{"compound": "NiPd2Cd4", "space_group": "I4/mmm", "method": "PET-OMat-S (machine-learned potential)", "remark": "doubtful: the cell and its end members may not have kept one structure", "energy of mixing from Pd3Cd4 and Ni3Cd4 in the Immm structure [meV/atom]": 5.205}